First-principles data

Si(100) 2×1 with both atoms of every dimer bearing one Cl, etch step (*Si)SiCl3 → *SiCl + SiCl2(g) (SiCl2 leaving; once the site has reacted with 2 HCl), 1.18 nm² supercell by rev-vdW-DF2//r2SCAN+rVV10 (remark: not checked against measurements; includes the strain of a crowded layer) → ΔE_rxn before desorption of the products 0.70 eV
gaseous MoO2(OH)⁻, singlet, anion of: hydroxodioxomolybdenum by B2GP-PLYP-D3(BJ)//ωB97X-D3(BJ) → singlet–triplet splitting ΔE_ST (triplet minus singlet, no ZPE) 0.32 eV
α-cristobalite SiO2(101) with 4.9 single silanols per nm², etch step (*O)3GeF + HF(g) + H2O(g) → (*O)2GeF2 + *OH + H2O(g) (HF breaking the Ge-O back bond, with H2O as the proton's relay; Ge in place of the reacting Si atom), 1.63 nm² cell by r2SCAN+rVV10 (remark: not checked against measurements) → energy change on co-adsorbing the two unreacted molecules (negative means bound) -1.42 eV, overall reaction energy at the best site identified (reactants and products both separated) -0.35 eV, reaction energy before product desorption (relative to isolated reactants) -0.63 eV
polar orthorhombic (Pca21) Hf0.5Zr0.5O2 with Zn on 3.12% of the cation sites and compensating vacancies on 1.56% of the O sites, one Zr16Hf15ZnO63 quasi-random supercell as a single-domain (111) film, equibiaxial strain of 0%, Voigt axes set with 1 on the long axis and 3 on the polarization vector counted from the fluorite structure by DFT-LDA (remark: not checked against measurements) → elastic tensor component C44 83 GPa, elastic tensor component C55 86 GPa, elastic tensor component C66 123 GPa